intermetallic NiAu3 (space group I4/mmm) by PBEsol+DMFT → long-time d-shell moment in the paramagnet (maximum over sites) 0.510 μB, maximum short-time (τ = 0) d-shell moment 1.009 μB, quasiparticle mass enhancement factor m*/m_b 2.409
AlOCl (space group Pmmn) by rVV10 → calculated band gap 5.34 eV
SrCa2NSb (space group P4/mmm) by LDA → average volume per atom 23.1 Å³ per atom
La4Au2O (lanthanum gold oxide) (space group I4/mmm) by PBEsol → DOS near E_F (about ±0.2 eV) 0.800 states/eV per atom, modulus of rigidity (Hill average) 21.85 GPa, Young's modulus E in the Hill approximation 59.78 GPa, elastic stiffness c11 115.3 GPa, elastic stiffness c12 44.88 GPa, elastic stiffness c13 60.48 GPa
NbVN2 (space group P3m1) by PET-MAD-S 1.6 (machine-learned potential) → heat of formation -1.00 eV/atom
PtAgCu (space group I4mm), on the lattice of AuAgCu by SOGGA11 → DOS near E_F (about ±0.2 eV) 0.415 states/eV per atom, average v_F 7.576 10⁵ m/s
La2Ni4AsPN2 (space group Amm2) by SevenNet-l3i5 (machine-learned potential) → average volume per atom 14.2 Å³ per atom
intermetallic Mg3NbIr4 (space group P4/mmm) by rev-vdW-DF2 → DOS near E_F (about ±0.2 eV) 0.226 states/eV per atom
C15b Laves phase MgCu4Sn, -1% (001) biaxial strain by PET-OMAD-S (machine-learned potential) → energy relative to the unstrained structure 1.512 meV/atom, mean in-plane normal stress in the tension-positive convention -1.736 GPa
RbZnSbCl6 (space group P312) by MS-B86bl → calculated smallest direct gap 3.692 eV
ordered Ba0.25Ca0.25Sr0.5Au2 (space group C2/m) by AM05 (remark: doubtful: it includes the strain energy of another functional's geometry) → heat of formation -0.62 eV/atom
YCa2SbO6 (space group R3) by PBEsol → heat of formation -2.75 eV/atom
In3P2As (space group P-4m2) by PBEsol (remark: without LO-TO splitting) → maximum zone-center phonon frequency (no LO-TO splitting) 320 1/cm
Ru2CuAl3 (space group Cmmm), at 7.5 GPa by HSE06 (remark: without LO-TO splitting) → maximum zone-center phonon frequency (no LO-TO splitting) 416 1/cm
SrCdBiF (strontium cadmium bismuth fluoride) (space group P4/nmm), uniaxial [110] strain of -1% by PBEsol → average volume per atom 23.8 Å³ per atom
intermetallic ScYPtGa (space group Amm2) by LDA → DOS near E_F (about ±0.2 eV) 0.733 states/eV per atom, average v_F 3.164 10⁵ m/s